Simulation summary

1. hexagonal TiSi2 [P6222, #180], C40 structure, uniaxial tension along [10-10], all other stress components relaxed: r2SCAN d(Ti–Si) of the most stretched bond at tensile strain ε = 12.5% 3.200 Å, d(Ti–Si) of the most stretched bond at tensile strain ε = 15% 3.365 Å